Simulation summary

Compound, Case, Theory, Remark, Energy of the most strongly bound state found (relative to the separated reactants) [eV], Reaction energy (from the most strongly bound state found to the separated products) [eV]
amorphous HfO2 with 6.7 F per nm², "ligand transfer F* + Al(CH3)3 → CH3* + AlF(CH3)2, which hands CH3 to a top Hf atom (originally bonded to 5 F and 1 O), 1.19 nm² cell", r2SCAN+rVV10, "not checked against measurements; one patch of a glass that a learned potential made; the surface is metastable, as it has a lower form", -2.22, 2.39